Simulation summary

Q: What does PET-OMAD-S (machine-learned potential) give for MgHfIrIn (space group F-43m)?
A: The lowest optical-branch frequency at the BZ center (negative for an imaginary mode) is 118.1 1/cm.

Q: What does PBEsol give for Al<sub>2</sub>Cs<sub>2</sub>N<sub>2</sub>S (space group #12)?
A: The lowest optical-branch frequency at the BZ center (negative for an imaginary mode) is 47.75 1/cm, the direction-averaged optical dielectric constant is 5.047 and the zero-frequency electronic refractive index (directional average) is 2.247.

Q: What does PET-OMAD-S (machine-learned potential) give for As<sub>2</sub>CaIrRu (space group #119)?
A: The lowest optical-branch frequency at the BZ center (negative for an imaginary mode) is 110.1 1/cm.

Task: estimate the PBEsol result for ordered Cs<sub>0.25</sub>Rb<sub>0.25</sub>K<sub>0.5</sub>CdAs (space group #12).
Answer: lowest optical-branch frequency at the BZ center (negative for an imaginary mode) 32.03 1/cm

Q: What does PET-OMat-S (machine-learned potential) give for Ga<sub>6</sub>NP<sub>5</sub> (space group #25)?
A: The lowest optical-branch frequency at the BZ center (negative for an imaginary mode) is 71.54 1/cm, the lattice thermal conductivity at room temperature, averaged over x, y and z is 21.80 W/m-K and the direction-averaged lattice contribution to the thermal conductivity at room temperature with every element isotopically pure is 22.48 W/m-K.

Q: What does PET-OMat-S (machine-learned potential) give for AuCu<sub>4</sub>Zr (space group #216)?
A: The lowest optical-branch frequency at the BZ center (negative for an imaginary mode) is 100.1 1/cm.

Task: estimate the PET-OMat-S (machine-learned potential) result for KN<sub>3</sub> (space group #123).
Answer: lowest optical-branch frequency at the BZ center (negative for an imaginary mode) 79.87 1/cm

Task: estimate the r²SCAN result for ZrCuIn (space group P63mc) (on the lattice of ZrAuIn).
Answer: lowest optical-branch frequency at the BZ center (negative for an imaginary mode) 84.08 1/cm